HSE06 (partly with r²SCAN force constants) + T-matrix and Boltzmann transport run on 4H-SiC, substitutional W impurity at the C site (W(C)), 4H polytype, hexagonal (h) C site, charge +2, W relaxed off the site, like an interstitial beside a vacancy, no free-carrier scattering, 1e20 defects/cm³, 300 K, relaxation-time approximation (remark: the same calculation in r2SCAN missed its lab check on dopants that give free carriers; the defect's scattering is probably a little low; from a small supercell, whose images affect the defect strongly) finished: cut-off frequency below which phonon modes account for 50% of the lattice heat conduction = 2.1 THz, phonon mean free path ℓ at which the normalised accumulated κ is 50% = 530 nm